DFT results

With HSE, we obtain for a two-dimensional crystal of CaOCl an ionization potential of 8.41 eV.